At the rev-vdW-DF2 level, the CH₃CHI/Ru(0001) adsorption system shows a minimum bond length from adsorbed-species carbon to surface ruthenium of 2.42 angstrom, a minimum bond length from adsorbed-species hydrogen to surface ruthenium of 1.93 angstrom, a minimum bond length from adsorbed-species iodine to surface ruthenium of 2.72 angstrom, a longest carbon-hydrogen bond length in the adsorbate of 1.22 angstrom, a r(C–C) within the adsorbate of 1.40 angstrom and a C–I bond length in the adsorbate of 2.10 angstrom.
At the ωB97M-V//ωB97X-D3(BJ) level, the gas-phase formation of Al(NH₂NH)F₂ and HF from AlF₃ and N₂H₄ by protonolysis shows a heat of reaction ΔH at 298 K of 64.0 kJ/mol, a ΔGr at 1 bar and 100 °C of 67.3 kJ/mol, a ΔGr at 1 bar and 200 °C of 67.8 kJ/mol, a ΔGr at 1 bar and 300 °C of 68.1 kJ/mol and a ΔGr at 1 bar and 400 °C of 68.2 kJ/mol.
At the PBEsol (partly with r2SCAN force constants) + T-matrix and Boltzmann transport level, substitutional niobium on the gallium site in β-gallium oxide (space group C2/m) (octahedral Ga site, +2 charge state, free-carrier scattering neglected, defect concentration 1×10²⁰ cm⁻³, directionally averaged) (remark: the same calculation in r2SCAN missed its lab check on dopants that give free carriers; the defect's scattering is probably a little low) shows a phonon thermal conductivity at 300 K with defect-induced force-constant changes but no mass difference of 14.0 W m⁻¹ K⁻¹.
According to HSE06 hybrid DFT, Ge on Ga's site with added H near the interface of amorphous Al2O3 on amorphous InGaZnO4 (2.2 Å into the amorphous InGaZnO4 from interface 1) (remark: one site in one model) has an integrated spin density in charge state +2 of 0.00 Bohr magnetons.
At the PBE0-D3(BJ)//ωB97X-D3(BJ) level, the gas-phase dissociation AlMe2(iPr) → AlMe(iPr) + CH3 (remark: not checked against measurements) shows a bond dissociation energy at 0 K of 3.36 eV.
According to HSE06 hybrid DFT, NH3 on S's site in free-standing monolayer 2H-MoS2 (remark: the same atoms are lower as another defect; may be a broken-symmetry spin state; such sites, shapes and spins missed their lab check) has a spin magnetic moment per supercell, charge state 0 of 0.0 Bohr magnetons.
According to rev-vdW-DF2 with HSE06 band edges, Ni on Ge's site in zinc-blende GeSi (space group F-43m) (with the pure elements as reservoirs) (remark: not checked against measurements) has a formation energy with the Fermi level at midgap of 1.02 eV and an equilibrium charge state for a mid-gap Fermi level of -1 e.
According to RPBE//r2SCAN+rVV10, the etch step *Al + *NH2 + HF(g) + H2O(g) → *Al-F + H2O(g) + NH3(g) (HF turning NH2 into NH3, with H2O as the proton's relay) on AlN(0001) with 0.75 ML NH₂ and 0.25 ML NH₃ on the top-layer Al sites (simulation box with 1.00 nm² in-plane area) (remark: not checked against measurements; includes a rearrangement after desorption; the polar slab has an unscreened field) has an energy to remove the two co-adsorbed product molecules to the gas phase of -3.29 eV.
At the ωB97M-V//PBE0-D3(BJ) level, the gas-phase reaction Co(iPr-dad)2 → Co(CH3CH(CH3)NCHCHNCHCH3)(iPr-dad) + CH3 (iPr-dad: 1,4-diisopropyl-1,4-diazabutadiene) (remark: not checked against measurements; spin-contaminated) shows a ΔH_rxn at 298 K of 222.3 kJ/mol.
According to r2SCAN with semicore states, an O atom (bonded to 1 Ga and 3 Zn at 1.86 to 2.14 Å) in amorphous phase of In-Ga-Zn-O with 1:2:1 cation stoichiometry (defect-free, melt-quenched sample 1) (remark: such values missed their lab check; a learned potential made the glass) has a ¹⁷O C_Q of -2.46 MHz.
According to r2SCAN+rVV10, a C atom (bonded to 3 H and Ga; C-Ga 2.00 Å) of intact adsorbed GaMe3 on clean Ir(111) surface (at a coverage of 0.98/nm²) (remark: at best metastable, as a reacted form is lower) has a length of the shortest carbon–hydrogen bond of 1.09 angstrom, a length of the longest carbon–hydrogen bond of 1.13 angstrom and a height above the topmost non-hydrogen atom of the adsorbate-free surface of 2.7 angstrom.
At the HSE06 on r2SCAN geometries level, an O atom (bonded to 2 Ga and 1 Zn at 1.83 to 1.97 Å) in amorphous InGaZnO4 (cooled at 270 K/ps) (defect-free, quenched sample 7) (remark: such values missed their lab check; a learned potential made the glass) shows a ¹⁷O C_Q of 4.73 MHz.